{"formula": "Cl6InSb", "sg": "C2/m, monoclinic", "xc": "r²SCAN", "remark": "doubtful", "mean electron effective mass [electron masses]": 0.49}